Computed values

ErZr2Fe9(10-17) (R-3m) was studied in DFT (r2SCAN), where its specific surface energy equals 2.30 J m⁻². BiI3-type VBr3(10-14) was studied in r2SCAN+rVV10, where its specific surface energy equals 0.27 J m⁻². Within DFT (r2SCAN), Cu2Ta4O11(10-1) (C2/c) is found to have a specific surface energy of 1.08 J m⁻². Within DFT (r2SCAN), CuMg2InSe4(101) (I-42m) is found to have a specific surface energy of 0.53 J m⁻². SrCu2Ga(10-14) (R-3m) was studied in DFT-PBEsol, where its specific surface energy equals 0.95 J m⁻². Within DFT (r2SCAN), Ti2BeB3(112) (Pmm2) is found to have a specific surface energy of 3.28 J m⁻². Within r2SCAN+rVV10, Hf5N2(510) (C2/c) is found to have a specific surface energy of 2.33 J m⁻². Within DFT (r2SCAN), SrAu2Se2(103) (I41/amd) is found to have a specific surface energy of 0.38 J m⁻².